Simulation summary

Task: estimate the HISS result for a S substitutional on O in monoclinic ZrO2 (O site with 3 Zr ligands, mean bond length 2.09 Å, net spin moment 1 μB when the charge is +3 and 0 μB when it is +2, metastable geometry at charge +2) (remark: it has rearranged away from the named sites; one charge is never the lowest (negative U)).
Answer: mass-weighted displacement ΔQ between the charge states (+3/+2) 2.38 amu^½ Å and largest displacement of an atom between the charge states (+3/+2) 0.21 Å

Q: What does PBE0-D3(BJ) give for the gas-phase reaction SeMe(OSiMe3) → SeMe + OSiMe3 (remark: not checked against measurements)?
A: The bond dissociation enthalpy at 298 K is 263.5 kJ/mol and the reaction entropy at 298 K and 1 bar is 168 J/(mol K).

Q: What does r²SCAN+rVV10 give for Hf(OMe)4 adsorbed on Si(100)-(2×1), with one H on each dimer atom (non-dissociative adsorption, θ = 0.85 nm⁻²)?
A: The deformation energy of the surface is 0.01 eV, the deformation energy of the adsorbate is 0.10 eV, the interaction energy of the deformed adsorbate and surface is -0.59 eV and the nonlocal dispersion term of the adsorption energy is -0.41 eV.

Q: What does PBE0-D3(BJ)//ωB97X-D3(BJ) give for the gas-phase ion-pair formation e⁻ + SnCl2(C2H4) → SnCl2⁻ + C2H4⁺ + e⁻ (remark: not checked against measurements)?
A: The thermochemical threshold energy at 0 K is 8.98 eV.

Task: estimate the PBE0-D3(BJ)/SMD//B3LYP-D4 result for the aqueous Si(OH)F2-OSiH3 + F⁻ reaction (Si–O cleavage, SiO2 cluster model) (3 additional explicit water molecules, 1 M etchant, associative mechanism) (remark: this method missed its lab check; no saddle was found, so a constrained structure stands in for it).
Answer: Gibbs energy of the first transition state relative to the separated reactants (Si-F forms, 25 °C) 29.4 kJ/mol

Task: estimate the HISS result for an interstitial O2 molecule in amorphous In-Ga-Zn oxide (In:Ga:Zn = 2:3:1) (at a site beside a void where it rests at charge 0 as a triplet O2 molecule, with O bonded to no metal, and O bonded to no metal, Fermi level at the conduction band minimum, against O2 gas) (remark: a learned potential made the glass; not checked against measurements, and a related check on crystals missed; without dispersion; one site in one model).
Answer: formation energy (charge 0) 1.19 eV and formation energy (charge -1) -0.14 eV

Q: What does r²SCAN on r²SCAN+rVV10 geometries give for Sn in place of Nb at the 180° domain wall on (11-20) in R3c LiNbO3 (the Y wall, charge -1, defect at (0, 0, 0) of the non-polar parent's rhombohedral cell, one defect per 82 Å² of wall) (remark: not checked against measurements)?
A: The barrier for the same area of wall without the defect is 0.214 eV.

Task: estimate the dielectric-dependent range-separated hybrid r²SCAN result for an adatom of Mo on the S face of free-standing Janus 2H-MoSSe monolayer (remark: the same atoms are lower as another defect; a charge is only barely stable; such values missed their lab check).
Answer: transition level above valence band (0/-1) 2.57 eV, transition level below conduction band (0/-1) 0.02 eV and transition level relative to the vacuum level (0/-1) -3.76 eV

Task: estimate the B2GP-PLYP-D3(BJ)//ωB97X-D3(BJ) result for the gas-phase dissociative ionization e⁻ + MoF2Cl2 → MoFCl2⁺ + F + 2 e⁻ (remark: not checked against measurements).
Answer: thermochemical threshold energy at 0 K 13.62 eV

Task: estimate the ωB97M-V/C-PCM//B3LYP-D4 result for aqueous hydrolysis of the Si–O bond in the Sn silicate model cluster Si(OH)3-OSn(OH)3 with the assistance of H3PO4 (3 additional explicit water molecules, 1 M etchant, associative mechanism) (remark: this method missed its lab check; in ωB97M-V/SMD it lies below a neighboring minimum, so is no barrier from that side; includes the metal's uptake of water; the metal may hold too few waters; forms with a further bridge, which can be much lower, were left out).
Answer: Gibbs energy of the third transition state relative to the separated reactants (H transfer, 25 °C) 23.0 kJ/mol

Q: What does harmonic transition-state theory on RPBE//rev-vdW-DF2 give for formation of cyclo[CH2CH2CHCHCH]* and H* from cyclo[CH2CH2CH2CHCH]* on the CoSi2(110) facet with Co/Si termination?
A: The log10 of the forward rate constant in s⁻¹ (200 °C) is 3.3, the log10 of the forward rate constant in s⁻¹ (300 °C) is 5.0, the log10 of the forward rate constant in s⁻¹ (400 °C) is 6.2, the log10 of the backward rate constant in s⁻¹ (300 °C, per site at unit coverages) is 10.4 and the log10 of the reaction probability per collision from the gas (300 °C) is -9.8.

Q: What does HSE06 hybrid DFT give for a Si dangling bond (backed by three Si) with added Cl near the interface of nitrided SiO2 on Si(001) (d_int = 1.4 Å (in Si, from interface #1)) (remark: one site in one model)?
A: The net spin moment (charge state 0) is 0.00 μB, the length of the Cl atom's shortest bond, to Si (charge state 0) is 2.064 Å and the intrinsic atomic orbital (IAO) charge of the Cl atom (charge state 0) is -0.27 e.